First-principles data

Within PBEsol, ScLuO3 in #187 is found to have a B_0 of 136 GPa.
Within PET-OMAD-S (machine-learned potential), KCdSbBrCl5 in #1 is found to have a B_0 of 14 GPa.
TiPdAg2 in #59 was studied in EAM (force field), where its B_0 equals 129 GPa.
SrCaNBr in P63mc was studied in PET-MAD-S 1.6 (machine-learned potential), where its B_0 equals 52 GPa.
BeHgZn2S4 in #121 was studied in PBEsol, where its B_0 equals 78 GPa.
Within HSE06, Ti3S in #167 is found to have a B_0 of 133 GPa.
Zn3SSeTe in #8 was studied in PBEsol, where its B_0 equals 63 GPa.
In2AlGaTe4 in Cm was studied in PET-OMat-S (machine-learned potential), where its B_0 equals 13 GPa.
CaThI6 in C2/m was studied in rVV10, where its B_0 equals 17 GPa.
Within PET-OMAD-S (machine-learned potential), ZrW2AlC2 in #194 is found to have a B_0 of 216 GPa.
PdPt7Ge2 in #8 was studied in PBEsol, where its B_0 equals 223 GPa.
Within PET-MAD-S 1.6 (machine-learned potential), LiAlS2 in R-3m is found to have a B_0 of 66 GPa.
Within PBEsol, YAgOSe in R-3m is found to have a B_0 of 100 GPa.
Within PET-OMat-S (machine-learned potential), CaAg3Ge in P4mm is found to have a B_0 of 58 GPa.
Within MACE-MPA-0 (machine-learned potential), Ag2Cu2TiTe4 in #121 is found to have a B_0 of 38 GPa.
ordered GaTe0.75Se0.25 in #156 was studied in rVV10, where its B_0 equals 27 GPa.
Within MACE-MPA-0 (machine-learned potential), MgAg2GeS4 in #82 is found to have a B_0 of 52 GPa.
PtPbAsO6 in #149 was studied in HSE03, where its B_0 equals 130 GPa.
HgCd2Sn2Te5 in Imm2 was studied in PET-OMAD-S (machine-learned potential), where its B_0 equals 50 GPa.
Pt2Pd2Mg in #71 was studied in PBEsol, where its B_0 equals 191 GPa.
Ti4Ir3PtGe4 in #215 was studied in PBEsol, where its B_0 equals 174 GPa.
Within PBEsol, Sc3Tl2InSe6 in #12 is found to have a B_0 of 49 GPa.
Within Stillinger-Weber (force field), ordered Cd0.8Zn0.2Se0.4Te0.6 in #44 is found to have a B_0 of 48 GPa.
NbGa in #63 was studied in PET-OMAD-S (machine-learned potential), where its B_0 equals 155 GPa.
Ca2ZrSnN4 in #10 was studied in MACE-MPA-0 (machine-learned potential), where its B_0 equals 149 GPa.
Within HSE06, MoW2N3 in R32 is found to have a B_0 of 414 GPa.
Ba6ZrTe3Se5 in #42 was studied in PBEsol, where its B_0 equals 34 GPa.
Within rVV10, W2S3Te in Imm2 is found to have a B_0 of 51 GPa.
Within PET-OMat-S (machine-learned potential), CoSnSb in F-43m is found to have a B_0 of 87 GPa.
Within r2SCAN, AgZnVSO3 in #1 is found to have a B_0 of 43 GPa.
Within PET-OMat-S (machine-learned potential), Lu3TeS2 in #164 is found to have a B_0 of 85 GPa.
Na2PtIBr5 in #1 was studied in PET-MAD-S 1.6+D3(BJ) (machine-learned potential), where its B_0 equals 18 GPa.